Computed values

gaseous Ti(C5Me5), name: (pentamethylcyclopentadienyl)titanium by ωB97M-V//ωB97X-D3(BJ) (remark: a ground state's spin is unsure) → spin multiplicity of the ground state 4
few-layer WSe2 (N = 4, stacking order AbA BcB AbA BcB), sites labeled bottom to top, uppercase for anions, carriers induced equally by top and bottom gates, Fermi-Dirac occupations at 300 K, frozen geometry by DFT (LDA) (remark: not checked against measurements; rough if the carriers fill a light pocket) → Fermi level relative to the valence band maximum at a hole density of 3×10¹³ cm⁻² -70 meV, Fermi level relative to the valence band maximum at a hole density of 1×10¹³ cm⁻² -15 meV, Fermi level relative to the valence band maximum at a hole density of 0.3×10¹³ cm⁻² 26 meV, Fermi level relative to the conduction band minimum at an electron density of 0.3×10¹³ cm⁻² -62 meV, Fermi level relative to the conduction band minimum at an electron density of 1×10¹³ cm⁻² -28 meV, Fermi level relative to the conduction band minimum at an electron density of 3×10¹³ cm⁻² 8 meV
MgCl2(10-14) facet, reaction Mg* + 2 Cl* + CF3COOH(g) → Mg vacancy + MgCl(CF3COO)(g) + HCl(g) at a top Mg atom (originally bonded to 5 Cl), 1.56 nm^2 surface supercell by HSE06-D3(BJ)//r2SCAN+rVV10 (remark: r2SCAN+rVV10 missed its lab check on which materials etch) → overall ΔE per removed atom 3.29 eV
amorphous In-Ga-Zn oxide (In:Ga:Zn = 3:1:2), Zn atom (bonded to 4 O; to 5 O without the defect; 2.69 Å from the defect) at interstitial H (charge -1; as a hydroxyl; nearest metals Zn at 2.3 Å, Ga at 2.4 Å, Zn at 2.7 Å, In at 2.8 Å and Ga at 2.8 Å) by HSE06 on r2SCAN geometries (remark: such values missed their lab check; a learned potential made the glass; it may ionize in a larger cell; metals trap two of the electrons, and in HSE06 such forms are almost never as stable as charge +1; includes a lasting rearrangement of the glass) → ⁶⁷Zn NMR quadrupolar coupling parameter C_Q 20.0 MHz
amorphous BN with sp² bonding, reaction B-N + HF → B-F + H-N of one molecule with one B-N bond, for one representative 1.46 Å B–N bond, attacked B coordinated by 3 N, leaving N by 3 B, at 121° and 129° to the breaking bond by r2SCAN+rVV10 (remark: this method missed its lab check on reaction energies; the glass is a bond-switching model) → net reaction energy E_rxn (reference: molecule in vacuum and empty glass matrix, negative values favorable) -0.60 eV
surface reaction CHOH(a) → HCO(a) + H(a) on the Si termination of hexagonal MoSi2(10-11) by harmonic transition-state theory on r2SCAN+rVV10//rev-vdW-DF2 (remark: the same calculation in rev-vdW-DF2 missed its lab check on barriers) → lg(k_fwd/s⁻¹) at 200 °C 6.4, lg(k_fwd/s⁻¹) at 300 °C 7.4, lg(k_fwd/s⁻¹) at 400 °C 8.1, log10 of the backward rate constant in site⁻¹ s⁻¹ at 300 °C and unit coverages -0.3
gaseous IrMe, name: methyliridium by binary-encounter-Bethe (BEB) theory on Hartree-Fock orbitals with an ωB97M-V threshold (remark: not checked against measurements; Hartree-Fock's electronic state may differ from DFT's) → total electron ionization cross section at 70 eV 9.48 Å², total electron ionization cross section at 100 eV 9.13 Å², total electron ionization cross section at 200 eV 7.22 Å², total electron ionization cross section at 500 eV 4.25 Å², total electron ionization cross section at 1000 eV 2.58 Å²
amorphous oxide with a metal composition of In:Ga:Zn = 1:4:1, Ga atom (bonded to 5 O; 3.97 Å from the defect) at an O vacancy holding one H (charge +1; as H on metal; the missing O was bonded to 1 In and 2 Ga; nearest metals Ga at 1.9 Å, In at 2.5 Å, Ga at 2.9 Å, Ga at 2.9 Å and Ga at 3.3 Å) by LAK on r2SCAN geometries (remark: such values missed their lab check; a learned potential made the glass) → nuclear quadrupole coupling constant C_Q of ⁷¹Ga -10.8 MHz
zincblende gallium arsenide, Mn_i, in the energetically most favorable arrangement on its migration route by DFT (r2SCAN) (remark: this method missed its lab check) → trace of the relaxation volume tensor for q = +2, EF at the VBM 18.5 Å³, trace of the relaxation volume tensor for q = +2, EF at the CBM 53.9 Å³
tetragonal Ni3Ta by DFT (PBEsol) (remark: not checked against measurements) → a-axis ρ₀λ figure of merit in the constant-mean-free-path approximation 12.3 ×10⁻¹⁶ Ω m², (ρ₀λ)_c, constant mean free path 15.8 ×10⁻¹⁶ Ω m², ρλ averaged over directions at constant λ 13.3 ×10⁻¹⁶ Ω m²
Si0.5Ge0.5(100)-(2×1), one H per dimer atom, with 6.5 H per nm² then replaced by F, 1.23 nm^2 surface supercell by HSE06//r2SCAN+rVV10 (remark: a rebuilt layer, which a real surface needn't reach; one random arrangement of the alloy; r2SCAN+rVV10 missed its lab check on level shifts) → surface-modification-induced change in vacuum level relative to the electrostatic potential at the slab center 1.12 eV
amorphous InGaZnO4 (cooled at 270 K/ps), Ga atom (bonded to 5 O; 3.53 Å from the defect) at interstitial H (charge +1; as a hydroxyl; nearest metals Zn at 2.6 Å, In at 2.6 Å, In at 2.7 Å, Ga at 3.4 Å and Ga at 3.4 Å) by DFT (r2SCAN) (remark: such values missed their lab check; a learned potential made the glass) → nuclear quadrupole coupling constant C_Q of ⁷¹Ga -12.5 MHz, EFG asymmetry parameter η 0.26